compound & space group & system & functional & remark & result & experiment \\
\hline
PdPtSbI & P3m1 & - & GGA-PBE & doubtful: it relaxed to a cell whose proportions differ from the given one's by over 8% & formation energy -0.18 eV/atom & - \\
monoclinic hafnium oxide & - & biaxially strained by -1.2% in the (001) plane & GGA-PBE & - & mean electron effective mass 1.33 m_e & - \\
ordered Hf0.5Zr0.5O2 & Pmn21 & at 20 GPa & r²SCAN & - & volume 11.5 Å³/atom & - \\
Ir11Ni & P-6m2 & at 4 GPa & PET-OMAD-S (machine-learned potential) & - & volume 13.6 Å³/atom & - \\
BaFe2ZrO6 & P4/mmm & - & GGA-PBEsol & - & density of states within about 0.2 eV of the Fermi level 0.529 states/eV per atom; spin polarisation near the Fermi level -55.82 % & - \\
Co4HfZrSi4 & Cmmm & at 2.5 GPa & PW91 & - & density of states within about 0.2 eV of the Fermi level 0.525 states/eV per atom & - \\
ordered Si1.5Ge0.5C & Imm2 & - & LAK & - & calculated band gap 0.00 eV & - \\
ScRu & Pm-3m & keeping the ScPt lattice & GGA-PBE & - & mean distance to the nearest neighbour 2.861 Å; mean distance from the Ru site to its 8 nearest neighbours 2.861 Å & - \\
ordered Sn0.5Si0.5O2 & Cmmm & - & PW91 & - & formation energy -2.01 eV/atom & - \\
TaWCSi & R3m & - & PET-OMAD-S (machine-learned potential) & doubtful: it relaxed to a cell whose proportions differ from the given one's by over 8%; without LO-TO splitting & highest zone-center phonon frequency 720 cm-1 & - \\
cubic perovskite strontium titanate & - & uniaxial strain ε = -1.5% along [111] & GW (G₀W₀@PBE) & - & calculated smallest direct gap 3.468 eV & unstrained SrTiO3 (cubic perovskite, Pm-3m): smallest direct gap = 3.75 eV \\
GaHg & P213 & +2% strain along [001], no Poisson relaxation & GGA-PBE & - & mean distance to the nearest neighbour 2.960 Å; shortest distance from Ga to its first shell of neighbours 2.960 Å; longest distance from Ga to its first shell of neighbours 3.613 Å & - \\